Calculated properties

crystal	space group	system	theory	remark	result
amorphous Ga-Zn oxide (Ga:Zn = 1:2)	-	O atom (bonded to 1 Ga and 2 Zn; to 1 Ga and 3 Zn without the defect; 3.60 Å from the defect) at interstitial H (charge -1; as a hydroxyl; nearest metals Zn at 2.2 Å, Zn at 2.4 Å, Zn at 2.5 Å, Zn at 2.6 Å and Zn at 2.7 Å)	r2SCAN meta-GGA	not checked against measurements; a learned potential made the glass; metals trap two of the electrons, and in HSE06 such forms are almost never as stable as charge +1; includes a lasting rearrangement of the glass; without the cell's charged background, about 0.2 eV higher per unit of positive charge; with the core hole its sign may differ	O 1s BE shift (initial state only) vs. mean O BE of the defect-free film -0.52 eV; change in the atom's initial-state O 1s binding energy on introducing the defect -0.70 eV
Mo2C	Pbcn, #60	oxygen interstitial (O_i), stablest site, O surrounded by 4 Mo atoms, host C shifted off lattice sites	r2SCAN meta-GGA	-	ħω_min of the three O normal modes (frozen host) 70 meV; ħω_2 of O in the frozen host (ω1 ≤ ω2 ≤ ω3) 71 meV; highest O vibrational frequency ħω in the rigid-lattice approximation 88 meV
Ge(111) surface with each outermost Ge atom capped by one H atom	-	Hf atom (in C6H18HfN3; bonded to 3 N, and to Ge of the surface) of the adsorbed product of the step Ge-H* + Hf(NMe2)4 → Ge-Hf(NMe2)3* + HNMe2, adsorbed at a surface density of 0.80 × 10¹⁴ per cm²	PBEsol ΔSCF on r2SCAN+rVV10 geometries	its lab check passed, but had no case like this; its calibration, in a metal, may not carry over; the product may have lower forms; less sure, as electrons probably drifted into a level that the hole pulls down; less sure for a transition metal in a compound	Hf 4f7/2 BE (vs. E_vac of the adsorbate-free surface, one-point calibration to experiment) 19.95 eV
ZrHfO4	Pc, #7	oxygen divacancy (V_O–V_O), on the O site with 2 Hf + 1 Zr neighbours at a mean 2.11 Å and the O site with 2 Hf + 2 Zr neighbours at a mean 2.19 Å, net spin 0 μB at charge +2 and 1 μB at charge +1	HSE06 hybrid DFT	such energies were too low in their lab check	vertical luminescence energy for conduction-band electron capture, initial defect charge +2 0.58 eV; vertical photoionization energy for electron emission from charge state +1 2.96 eV